Calculated properties

Q: What does DFT-PBEsol give for O4 Se1 Sn1 in No. 62?
A: The lattice constant a is 8.891 Å, the lattice constant b is 5.694 Å and the lattice constant c is 7.340 Å.

Q: What does DFT-PBE give for the Hg2 S1 Se1 (11-20) surface in No. 156 (6.4 Å film)?
A: The ionization potential is 5.63 eV.

Q: What does PBEsol+U give for a (11-20) film of NaCrSe2 (about 8 Å thick (on the ordered crystal's own axes), with Ag for the outermost Na)?
A: The largest spin moment on one atom is 3.601 μB.

Task: estimate the DFT-PBE result for the (001) surface of orthorhombic NiGe in Pnma (5.7 Å film) (remark: doubtful: it includes the strain energy of another functional's geometry).
Answer: surface energy 1.34 J/m²

Task: estimate the DFT-PBEsol result for a neutral arsenic monovacancy (site 3 of 4) in As4 Ga1 In4 Sb1 in No. 8 (30-atom cell) (remark: doubtful).
Answer: net spin moment of the cell 0.238 μB and largest spin moment on one atom 0.024 μB

Q: What does PET-OMat-S (machine-learned potential) give for SrAs in P-62m?
A: The formation energy is -1.06 eV per atom.

Task: estimate the PET-OMat-S+D3(BJ) (machine-learned potential) result for W3MoSe4Te2S2 in Pm.
Answer: volume 20.5 Å³ per atom

Q: What does HSE03 give for C5 Ge1 in No. 156?
A: The computed smallest direct gap is 3.507 eV.

Q: What does LAK give for the half-Heusler ScAuSn (110) surface (11.3 Å film)?
A: The work function is 4.19 eV.

Q: What does DFT-PBEsol give for a neutral silicon self-interstitial in Ge3 Si5 in No. 6 (32-atom cell, Ge-rich)?
A: The formation energy is 3.19 eV.

Q: What does DFT (LDA) give for a nanosheet of S1 Se3 Sn1 Ti1 in No. 8 (2 layers)?
A: The work function is 5.97 eV.

Q: What does DFT-PBE give for the Nb1 W4 (010) surface in No. 69 (9.0 Å film)?
A: The work function is 4.31 eV.

Q: What does DFT-PBEsol give for Ge1 Si1 Sn2 in No. 160 (remark: without LO-TO splitting)?
A: The highest zone-center phonon frequency is 331 cm⁻¹.

Q: What does DFT-r2SCAN give for arsenic at the selenium position in a sheet of tantalum diselenide (1 in 24)?
A: The work function is 5.52 eV.

Q: What does PET-MAD-S 1.6 (machine-learned potential) give for Bi1 Sb1 Te1 in No. 156?
A: The bulk modulus is 22 GPa.

Task: estimate the DFT-PBEsol result for the (101) surface of SrCu2As2 in I4/mmm (11.6 Å film).
Answer: density of states within about 0.2 eV of the Fermi level 0.373 states/eV per atom